Calculated properties

We ran HSEsol on strontium niobium oxide (Sr2NbO4) (space group I4/mmm, #139) (under uniaxial strain of +2% in the [110] direction, other dimensions fixed) and found that its lowest optical phonon at the zone centre (negative if imaginary) is 78.05 cm⁻¹.